Computed values

## CuMn2InTe4 (space group No. 121)
r²SCAN results
E_form: -0.47 eV/atom

## U3Fe4Ge4 (space group Immm)
r²SCAN results
E_form: -0.29 eV/atom

## BaLaMnO4 (space group P4/nmm)
r2SCAN+U+rVV10 results
E_form: -3.01 eV/atom

## TlCuZrS3 (space group No. 63)
HSE results
E_form: -1.15 eV/atom

## Sr2CaMgSn2 (space group No. 11)
HSE results
E_form: -0.68 eV/atom

## LiBaInAs2 (space group No. 119)
r²SCAN results
E_form: -0.97 eV/atom

## strontium metagermanate (space group No. 148)
HSE results
E_form: -2.20 eV/atom

## Al(CO3)(OH) (space group No. 9)
HSE results
E_form: -1.89 eV/atom

## NaGdSiS4 (space group No. 4)
HSE results
E_form: -1.49 eV/atom

## TiFeH4 (space group No. 123)
GGA-PBEsol results
E_form: -0.31 eV/atom

## KMn2P2 (space group No. 164)
r²SCAN results
E_form: -0.62 eV/atom

## LiMn2Zn2P3 (space group No. 44)
r2SCAN+rVV10 results
E_form: -0.51 eV/atom